First-principles data

Formula & Space group & Case & Functional & Remark & Result \\
\hline
Mg4In3 & P63/m & (0001) surface, 7.9 Å film & PBEsol & - & specific surface energy 0.49 J m⁻² \\
(010)-oriented intermetallic Ag5In2Sn2 surface & P-1 & 15.2 Å film & PBEsol & - & E_vac − E_F 4.15 eV \\
ZrMoS2Te2 & P3m1 & neutral missing sulfur atom (next to 3 Mo), 24-atom cell, from the pure elements & rVV10 & - & defect formation energy 3.35 eV \\
cesium copper fluoride CsCuF3 & I4/mcm & neutral missing copper atom, 30-atom cell, from the pure elements & HSE06 & doubtful: it includes the strain energy of another functional's geometry & defect formation energy 1.82 eV \\
HfSHBr & - & niobium incorporated on the hafnium sublattice in a sheet, 1 in 9 & HSE06 & doubtful & ionization potential 6.00 eV \\
hafnium niobium titanium carbide HfNbTi3C5 & I4mm & (110) surface, 8.8 Å film & r2SCAN & - & E_vac − E_F 3.98 eV \\
rhodium platinum boride RhPt2B & Pmmn & (100) surface, 5.6 Å film & HSE12s & doubtful: it includes the strain energy of another functional's geometry & specific surface energy 1.90 J m⁻² \\
LiNbO3-type ZnSnO3 & R3c & Au substituting for Sn, 1 in 8 & TASK & - & total magnetization of the cell 0.996 μB; largest atomic spin magnetic moment 0.445 μB \\
MgPtIn & - & (110) film, about 11 Å thick, with Pb for the outermost In & PBEsol & - & DOS near E_F (about ±0.2 eV) 0.486 states/eV per atom \\
indium gallium aluminum phosphide In3Ga2Al2P7 & R3m & neutral missing phosphorus atom (site 5 of 7), 42-atom cell, from the pure elements & MACE-MPA-0 (machine-learned potential) & doubtful & defect formation energy 2.43 eV \\
ZrTa2MoSiGe & C2 & - & r2SCAN & - & mean atomic volume 16.7 Å³/atom \\
(010)-oriented intermetallic SrZnSn2 surface & P2_1/m & 4.5 Å film & PBEsol & doubtful: the reference from which the result counts may be unsound & specific surface energy 0.67 J m⁻² \\
cubic Rb2SnBr6 & - & - & r²SCAN+SOC & doubtful: it includes the strain energy of another functional's geometry & formation energy from the elements -1.52 eV per atom \\
MgAg2SiSSe3 & Cm & chlorine incorporated on the selenium sublattice (site 1 of 2), 1 in 12 & PBEsol & doubtful & calculated widest gap in the density of states around E_F 0.330 eV \\
SrAgZn2In & C2 & Pd substituting for Ag, 1 in 5 & HSE06 & - & energy of substitution -1.03 eV \\
ZrZnInAl & Pmmm & neutral In vacancy, 32-atom cell, from the pure elements & PBEsol & - & defect formation energy 1.51 eV \\